DFT results

DFT (r2SCAN) run on FeRuRh2Ir4 [P4/mmm, #123] finished: electrons per atom (filled shells, Fe 3d) = 6.5, band centre from the Fermi level (filled shells, Fe 3d) = -3.38 eV, electrons per atom (filled shells, Ru 4d) = 7.2, band centre from the Fermi level (filled shells, Ru 4d) = -3.03 eV, electrons per atom (filled shells, Rh 4d) = 8.2, band centre from the Fermi level (filled shells, Rh 4d) = -3.32 eV